First-principles data

Compound & Space group & Method & Density of states at the Fermi energy [per eV per atom] \\
\hline
Sc$_5$PS$_4$ & Immm, No. 71 & DFT-r2SCAN & 0.47 \\
Ba4Ag & I4/m & DFT-r2SCAN & 0.88 \\
Ti$_5$GaSn$_3$ & P6$_3$/mcm, No. 193 & DFT-r2SCAN & 0.68 \\
MgCu$_4$Al$_8$ & I4/mmm, No. 139 & DFT-r2SCAN & 0.23 \\
NbFeRuPt & Pmmm, No. 47 & DFT-r2SCAN & 0.46 \\
Y$_6$BiAs$_3$P$_2$ & C2/m, No. 12 & r²SCAN+rVV10 & 0.10 \\
La$_6$Ag$_5$Zn & Immm, No. 71 & DFT-r2SCAN & 0.81 \\
LaScGaAl & F-43m & DFT-r2SCAN & 0.41 \\
Ca$_2$Rh$_2$O$_7$ & Fd-3m, No. 227 & DFT-r2SCAN & 0.47 \\
Y4RuAu & C2/c & DFT-r2SCAN & 0.87 \\
Ba3SrAg4 & Pm & DFT-r2SCAN & 0.66 \\
Ba$_3$In$_2$Sb$_4$ & C2/m, No. 12 & r²SCAN+rVV10 & 0.11 \\
TiTa$_5$W$_2$ & I4/mmm, No. 139 & DFT-r2SCAN & 1.18 \\
Sc$_2$NiZn & P4/mmm, No. 123 & DFT-r2SCAN & 0.68 \\
Y$_6$Mg$_5$Bi & Immm, No. 71 & DFT-r2SCAN & 0.69 \\
ScCo$_3$Si$_2$ & P6/mmm, No. 191 & DFT-r2SCAN & 0.41 \\